Computed values

Task: estimate the HSEsol result for the (11-20) surface of Ni2AgIn2 (P3m1) (6.4 Å film).
Answer: density of states within about 0.2 eV of the Fermi level 0.442 states/eV per atom

Task: estimate the PBEsol result for a (10-10)-oriented InPdTb surface (P-62m, hexagonal) (6.6 Å thin film) (remark: doubtful: the average over energy may be far from the value at the Fermi level itself, and can even change the other way).
Answer: density of states within about 0.2 eV of the Fermi level 2.920 states/eV per atom

Q: What does AM05 give for the (110) surface of Zr2InAl (Pmmm) (5.0 Å film)?
A: The density of states within about 0.2 eV of the Fermi level is 1.274 states/eV per atom.

Task: estimate the HSE06 result for a (311)-oriented face-centered cubic Ag surface (4.9 Å thin film) (remark: doubtful: differences from other cells or methods may come from unequal k-meshes, smearings or other settings).
Answer: density of states within about 0.2 eV of the Fermi level 0.225 states/eV per atom

Q: What does r2SCAN give for a (100)-oriented VO surface (P4/nmm, tetragonal) (12.6 Å thin film)?
A: The density of states within about 0.2 eV of the Fermi level is 0.427 states/eV per atom.

Task: estimate the PBEsol result for a (100)-oriented Ru2LaGeP surface (I4mm, tetragonal) (4.1 Å thin film) (remark: doubtful).
Answer: density of states within about 0.2 eV of the Fermi level 0.907 states/eV per atom

Q: What does r2SCAN give for a (110)-oriented Ni2FeMn surface (Pmmm, orthorhombic) (8.1 Å thin film) (remark: not the ground state)?
A: The density of states within about 0.2 eV of the Fermi level is 0.636 states/eV per atom, the spin polarisation near the Fermi level is -55.22 % and the largest spin moment on one atom is 3.840 μB.

Task: estimate the HSE12s result for a (100)-oriented Cu4Ag3 surface (I4/mmm, tetragonal) (7.1 Å thin film).
Answer: density of states within about 0.2 eV of the Fermi level 0.243 states/eV per atom

Task: estimate the PBEsol result for a (100)-oriented Hf2CN surface (P4/nmm, tetragonal) (4.8 Å thin film).
Answer: density of states within about 0.2 eV of the Fermi level 0.508 states/eV per atom

Q: What does HISS give for a (010)-oriented MoTi4 surface (P2_1/m, monoclinic) (8.7 Å thin film)?
A: The density of states within about 0.2 eV of the Fermi level is 0.716 states/eV per atom.

Task: estimate the LDA result for a (100)-oriented RhHfSi surface (Pnma, orthorhombic) (12.9 Å thin film).
Answer: density of states within about 0.2 eV of the Fermi level 0.634 states/eV per atom

Task: estimate the r2SCAN result for a (101)-oriented Ru4WV5 surface (P4/mmm, tetragonal) (11.7 Å thin film).
Answer: density of states within about 0.2 eV of the Fermi level 0.943 states/eV per atom

Task: estimate the HSE06 result for a (001) thin film of ZnZr2Mg2 (with a thickness of about 10 Å, orientation given in the ordered crystal's own axes).
Answer: density of states within about 0.2 eV of the Fermi level 0.547 states/eV per atom

Task: estimate the BLYP result for a (100)-oriented RhIrBaP2 surface (I-4m2, tetragonal) (5.9 Å thin film).
Answer: density of states within about 0.2 eV of the Fermi level 0.512 states/eV per atom

Q: What does HISS give for a (100)-oriented Zn5Zr2Sc surface (I4/mmm, tetragonal) (4.4 Å thin film)?
A: The density of states within about 0.2 eV of the Fermi level is 0.716 states/eV per atom.

Q: What does r2SCAN give for a (110) thin film of In3Zr5 (~8 Å thick ({101} of the parent tetragonal lattice), outermost In replaced by Sn)?
A: The density of states within about 0.2 eV of the Fermi level is 1.074 states/eV per atom.